First-principles data

DFT-r2SCAN run on monoclinic ordered BaGe0.5Si0.5 [P21/m, monoclinic] finished: formation energy = -0.62 eV per atom